DFT results

Within HISS, a Pt2Pd2Ni5(0 0 1) slab (C2/m, #12) (11.0 Å thick film) is found to have a calculated band gap of 0.00 eV.
a SrRuPF(1 0 0) slab (P4/nmm, #129) (6.0 Å thick film) was studied in HSE06, where its calculated band gap equals 0.00 eV.
Within HSE06, NaLiZnTe2 (P3m1, #156) is found to have a calculated band gap of 1.77 eV.
PdAu2In (I-4m2, #119) was studied in WC, where its calculated band gap equals 0.00 eV.
Within PBEsol, the (001) surface of Ir2Rh (I41/amd) (22.9 Å film) is found to have a calculated band gap of 0.00 eV.
Within PBEsol+DMFT, Ir2Ni12CuAg (Cmmm, #65) is found to have a calculated band gap of 0.00 eV.
Within PBEsol, a PdZrAs2(1 0 1) slab (P4/nmm, #129) (14.2 Å thick film) is found to have a calculated band gap of 0.00 eV.
The (010) surface of Ni3Sb2As2 (P21/c) (9.5 Å film) was studied in HISS, where its calculated band gap equals 0.00 eV.